Crystal & System & Theory & Length of the longest Rh-C bond within the adsorbed species [Å] \\
\hline
Rh(acac)(cod) adsorbed on Rh(111) precovered with 5.7 CO per nm² & 1.57 nm² cell, acac: acetylacetonate, cod: 1,5-cyclooctadiene & rev-vdW-DF2 & 2.17 \\